Simulation summary

compound  symmetry  case  method  remark  substitution energy [eV]
trigonal hafnium(IV) telluride  P$\bar{3}$m1  titanium substituting for hafnium, substitution level 1/9  PBE+D3(BJ)  -  0.5
trigonal WMo$_3$Se$_6$Te$_2$  P3m1  bismuth substituting for tellurium (site 1 of 2), substitution level 1/6  PBE+D3(BJ)  -  1.2
TiWCP  P-6m2  As substituting for P (next to 6 Ti), 1 in 8  DFT-PBE  -  0.6
tetragonal potassium chloropalladite  P4/mmm  sodium substituting for potassium, substitution level 1/8  DFT-r2SCAN  -  0.6
zinc-blende ZnSe  F$\bar{4}$3m  gallium substituting for zinc, substitution level 1/16  DFT-PBEsol  -  1.4
anatase titanium(IV) oxide  I4$_1$/amd  fluorine substituting for oxygen, 1-in-20 doping, with +2.4% equibiaxial strain parallel to (001)  BLYP  doubtful: it includes the strain energy of another functional's geometry  -0.6
tetragonal BST 50/50  P4mm  fluorine substituting for oxygen (site 3 of 4), substitution level 1/18  DFT-PBEsol  -  -0.6
rhombohedral Al$_6$O  R$\bar{3}$m  fluorine substituting for oxygen, substitution level 1/4  SCAN  doubtful: it includes the strain energy of another functional's geometry  1.7
tetragonal ScSi$_2$TaO$_8$  I$\bar{4}$m2  germanium substituting for silicon (site 1 of 2), substitution level 1/6  DFT-PBEsol  -  3.7
malayaite (CaSnSiO$_5$)  -  germanium substituting for silicon, substitution level 1/4  RPBE  doubtful: it includes the strain energy of another functional's geometry  3.6
hexagonal In$_2$GaAlO$_6$  P$\bar{6}$m2  zirconium substituting for indium, substitution level 1/6  DFT-PBE  -  -3.8
cubic SrTiO3  Pm-3m  Pb substituting for Sr, 1 in 7  DFT-PBE  doubtful: it includes the strain energy of another functional's geometry  4.6